First-principles data

Compound	System	Functional	Shortest Si(adsorbate)-Pd(surface) bond length [angstrom]
Si₂H₆/Pd(111), clean surface	coverage 0.95 per nm², reacted: split into 2 × SiH (on Pd) and 4 × H (on Pd), 4 Si-H and 1 Si-Si bonds opened	vdW-DF2	2.27